Compound; Space group; Theory; Magnetization M [μ_B/atom]
MoN2Ti; No. 62; DFT (PBEsol); 0.00
C3Si2Ta4; No. 164; r2SCAN meta-GGA; 0.00
Ta3CuGe2C; Fd-3m; r2SCAN meta-GGA; 0.00
As4CsRh2Ru2Sr; No. 115; r2SCAN meta-GGA; 0.00